Relaxed structures from a DFT study of the aqueous cleavage of the Ti-O bond of Ti(OH)3-OTi(OH)3 (a cluster model of TiO2) by H3PO4; 1 further explicit water

They can include metastable forms and fragments. Learned potentials proposed many of the starting structures.

The reactants' complex (11 H, 12 O, 1 P and 2 Ti atoms, singlet), relaxed in B3LYP-D4 in a continuum of water:
26
pbc="F F F"
O 1.009 1.43 1.006
Ti 1.801 -0.207 1.028
O 2.404 -0.5 -0.699
O 3.161 -0.317 2.219
O 0.571 -1.459 1.424
Ti -1.111 -1.979 0.945
O -1.266 -1.66 -0.881
O -1.341 -3.729 1.36
O -2.307 -0.901 1.725
O 0.908 0.219 -2.699
P -0.065 1.417 -2.394
O 0.682 2.432 -1.445
O -1.258 0.829 -1.539
O -0.511 2.091 -3.63
O -1.678 1.644 1.119
H 0.049 1.558 1.237
H 3.277 -0.864 -0.919
H 3.636 0.438 2.604
H -0.903 -2.266 -1.547
H -2.136 -4.104 1.774
H -2.197 0.083 1.622
H 1.496 -0.093 -1.935
H 0.878 2.09 -0.523
H -1.239 -0.17 -1.332
H -1.703 1.559 0.142
H -2.156 2.459 1.337

The products' complex (11 H, 12 O, 1 P and 2 Ti atoms, singlet), relaxed in B3LYP-D4 in a continuum of water:
26
pbc="F F F"
O -1.104 2.266 0.651
Ti 0.688 2 0.984
O 1.504 3.593 1.142
O 0.883 1.004 2.528
O 1.364 1.009 -0.357
Ti -1.777 -1.43 -0.615
O -0.95 -1.412 -2.252
O -3.075 -2.687 -0.581
O -2.424 0.192 -0.322
O -0.504 -1.842 0.678
P 0.949 -2.243 1.079
O 1.203 -3.698 1.119
O 1.913 -1.534 0.05
O 1.189 -1.596 2.497
O 0.393 0.9 -2.77
H -1.497 3.134 0.465
H 2.198 3.979 0.582
H 1.056 1.406 3.396
H -0.837 -2.207 -2.799
H 1.015 1.015 -1.312
H -1.96 1.003 0.043
H -0.08 0.033 -2.709
H 1.066 -0.595 2.539
H 1.736 -0.554 -0.097
H 1.078 0.775 -3.444
H -4.027 -2.51 -0.495

An intermediate (11 H, 12 O, 1 P and 2 Ti atoms, singlet), relaxed in B3LYP-D4 in a continuum of water:
26
pbc="F F F"
O -3.839 -2.244 0.694
Ti -2.261 -1.645 0.076
O -1.018 -2.968 -0.237
O -2.407 -0.803 -1.565
O -1.472 -0.455 1.175
Ti -0.047 0.691 1.373
O 0.332 0.299 3.118
O -0.915 2.273 1.108
O 1.809 1.959 1.49
O -0.015 0.052 -2.402
P 1.2 -0.478 -1.539
O 2.475 0.013 -2.119
O 1.152 -2.059 -1.562
O 0.962 -0.053 -0.071
O 3.107 2.361 -0.818
H -4.302 -2.014 1.516
H -1.223 -3.917 -0.283
H -3.178 -0.274 -1.829
H 1.032 0.751 3.617
H -1.866 2.304 0.911
H 1.71 2.814 1.936
H 2.288 2.138 0.63
H 2.97 1.53 -1.335
H 0.372 -2.462 -1.08
H 4.065 2.428 -0.688
H -0.931 -0.241 -2.115

An intermediate (11 H, 12 O, 1 P and 2 Ti atoms, singlet), relaxed in B3LYP-D4 in a continuum of water:
26
pbc="F F F"
O -2.713 -1.104 -1.015
Ti -1.884 -2.077 0.32
O -3.062 -3.041 1.274
O -0.542 -3.138 -0.388
O -1.071 -0.788 1.26
Ti -0.05 0.691 0.878
O -0.201 1.553 2.462
O -1.715 1.313 -0.265
O 0.677 2.565 0.109
O 0.675 0.031 -0.952
P 1.969 -0.568 -0.343
O 3.272 -0.1 -0.894
O 1.916 -2.145 -0.433
O 1.704 -0.12 1.151
O 2.918 2.591 -1.289
H -3.645 -1.222 -1.26
H -3.344 -2.933 2.197
H -0.589 -4.108 -0.408
H 0.257 2.326 2.826
H -1.526 1.951 -0.972
H 1.506 2.603 -0.462
H 0.724 3.314 0.723
H -2.212 0.554 -0.673
H 0.994 -2.544 -0.384
H 2.782 2.762 -2.233
H 3.16 1.633 -1.229

An intermediate (11 H, 12 O, 1 P and 2 Ti atoms, singlet), relaxed in B3LYP-D4 in a continuum of water:
26
pbc="F F F"
O -1.567 -1.087 -1.126
Ti -0.663 -2.156 0.656
O -2.346 -2.876 0.781
O 0.515 -2.765 -0.679
O -0.299 -0.425 1.192
Ti 0.317 1.189 0.753
O 0.869 1.813 2.367
O 0.438 3.313 0.131
O -1.716 1.799 0.691
O 0.14 0.97 -1.331
P 1.654 0.63 -1.522
O 2.425 1.487 -2.456
O 1.802 -0.876 -1.975
O 2.065 0.751 -0.001
O 0.061 -3.071 2.056
H -1.668 -1.637 -1.918
H -3.079 -2.578 0.219
H 1.176 -3.424 -0.41
H 1.366 2.62 2.575
H 1.067 3.897 0.585
H -1.939 2.612 0.207
H -2.361 1.123 0.424
H 0.498 3.521 -0.815
H 1.292 -1.573 -1.451
H 0.943 -2.933 2.435
H -0.99 -0.324 -1.386

An intermediate (11 H, 12 O, 1 P and 2 Ti atoms, singlet), relaxed in B3LYP-D4 in a continuum of water:
26
pbc="F F F"
O -2.294 -0.627 1.486
Ti -1.962 -0.837 -0.309
O -2.598 -2.428 -0.888
O -2.644 0.416 -1.386
O -0.094 -0.874 -0.409
Ti 1.303 0.442 0.562
O 2.282 1.436 1.724
O 2.559 -0.759 0.085
O 0.345 -0.414 2.246
O -0.392 1.679 0.488
P 0.063 2.393 -0.808
O -0.918 2.406 -1.931
O 0.429 3.917 -0.502
O 1.396 1.605 -1.047
O 1.47 -2.681 -1.609
H -2.83 0.093 1.86
H -2.662 -3.214 -0.318
H -2.094 1.207 -1.658
H 1.936 2.09 2.352
H 1.531 -2.663 -2.577
H 0.512 0.025 3.096
H -0.638 -0.521 2.164
H 2.444 -1.497 -0.553
H 1.096 4.035 0.197
H 1.399 -3.619 -1.368
H 0.361 -1.612 -0.899

An intermediate (11 H, 12 O, 1 P and 2 Ti atoms, singlet), relaxed in B3LYP-D4 in a continuum of water:
26
pbc="F F F"
O 0.263 1.12 -3.971
Ti 0.085 0.306 -2.362
O -0.755 0.523 2.707
O 1.776 0.069 -1.554
O -0.829 1.289 -1.2
Ti -1.112 1.038 0.639
O -2.871 0.567 0.651
O -1.321 2.755 1.217
O 1.115 1.465 0.77
O -0.154 -3.345 0.834
P 0.468 -1.889 1.016
O 0.711 -1.692 2.476
O 1.795 -1.906 0.164
O -0.481 -0.864 0.392
O -0.701 -1.314 -2.668
H 0.159 2.072 -4.132
H -0.409 1.229 3.276
H 2.596 0.201 -2.057
H -3.185 -0.278 0.292
H -1.042 -1.818 -1.909
H 1.561 1.155 1.573
H -0.299 -3.617 -0.09
H 1.59 1.045 0.018
H 1.858 -1.168 -0.524
H -0.648 3.329 1.613
H -0.169 -0.274 2.828

An intermediate (11 H, 12 O, 1 P and 2 Ti atoms, singlet), relaxed in B3LYP-D4 in a continuum of water:
26
pbc="F F F"
O -2.97 -0.442 1.142
Ti -1.985 -1.791 0.985
O -2.91 -3.374 1.068
O -0.67 -1.565 2.322
O -0.994 -1.633 -0.72
Ti 0.543 -0.446 -1.309
O 1.618 1.156 -2.1
O 1.889 -1.295 -0.501
O 0.347 -1.007 -3.003
O -1.836 1.88 1.394
P -0.292 1.724 1.126
O 0.327 0.849 2.282
O 0.37 3.053 1.079
O -0.175 0.893 -0.184
O 2.52 3.048 -0.57
H -1.138 -2.368 -1.341
H -3.873 -3.45 1.16
H -0.032 -2.281 2.477
H 2.229 0.988 -2.834
H 2.465 -1.969 -0.904
H -0.16 -0.643 -3.748
H -2.351 1.003 1.311
H -0.021 -0.104 2.342
H 1.782 3.117 0.089
H 3.298 2.781 -0.057
H 2.017 1.876 -1.505

An intermediate (11 H, 12 O, 1 P and 2 Ti atoms, singlet), relaxed in B3LYP-D4 in a continuum of water:
26
pbc="F F F"
O -1.381 1.235 2.195
Ti 0.41 1.681 1.185
O -0.198 2.132 -0.294
O 2.445 1.474 0.708
O 0.56 -0.336 1.231
Ti 0.911 -1.627 -0.274
O 1.244 -3.049 0.473
O 2.541 -0.712 -0.687
O 0.947 -2.211 -2.372
O -2.806 -0.38 0.706
P -2.277 -0.686 -0.659
O -3.444 -1.389 -1.479
O -1.975 0.62 -1.5
O -1.049 -1.595 -0.7
O 0.71 3.139 2.28
H -1.981 0.616 1.669
H 2.878 2.232 0.283
H 0.504 4.045 2.004
H 2.606 0.659 0.124
H 3.384 -1.186 -0.618
H 0.258 -2.833 -2.659
H 1.787 -2.552 -2.722
H 0.311 -0.757 2.069
H -1.282 1.224 -1.08
H -1.918 1.996 2.468
H -3.185 -1.74 -2.349

The products' complex (11 H, 12 O, 1 P and 2 Ti atoms, singlet), relaxed in B3LYP-D4 in a continuum of water:
26
pbc="F F F"
O -1.129 2.217 -0.428
Ti 0.985 1.872 -0.319
O 0.645 1.678 1.564
O 0.507 1.121 -2.267
O 1.569 3.381 -0.609
Ti -1.554 -1.453 -0.364
O 2.477 0.666 -0.314
O -1.187 -0.936 -2.08
O -2.317 -0.012 0.454
O 0.038 -1.817 0.463
P 1.005 -1.786 1.708
O 1.034 -3.069 2.446
O 2.412 -1.423 1.118
O 0.518 -0.606 2.616
O -2.621 -2.878 -0.304
H -1.67 1.465 -0.065
H 0.229 2.39 2.071
H 1.282 0.838 -2.778
H 3.376 1.014 -0.415
H -2.514 -3.741 0.131
H -1.505 2.433 -1.296
H -3.05 -0.037 1.091
H 0.551 0.348 2.195
H -1.409 -1.448 -2.876
H 2.454 -0.569 0.528
H -0.126 0.349 -2.273

The reactants' complex (11 H, 12 O, 1 P and 2 Ti atoms, singlet), relaxed in B3LYP-D4 in a continuum of water:
26
pbc="F F F"
O 0.56 3.698 -0.668
Ti 0.238 2.185 0.32
O 1.116 1.137 -1.326
O 1.657 1.071 1.287
O -1.324 1.397 -0.013
Ti -2.32 -0.139 -0.216
O -1.871 -1.276 1.17
O -4.083 0.275 -0.238
O -1.778 -0.985 -1.691
O 0.798 -1.454 -1.393
P 1.334 -2.179 -0.175
O 0.147 -2.893 0.602
O 2.19 -1.35 0.741
O 2.237 -3.423 -0.612
O -0.085 3.012 1.914
H -0.616 -2.295 0.86
H 2.045 1.33 -1.526
H 1.668 1.127 2.256
H -2.278 -1.275 2.051
H -4.733 -0.063 -0.877
H -0.807 -1.248 -1.684
H 1.016 0.133 -1.363
H 0.636 3.629 -1.634
H 1.877 0.098 1.028
H 0.557 3.503 2.451
H 1.82 -4.014 -1.262
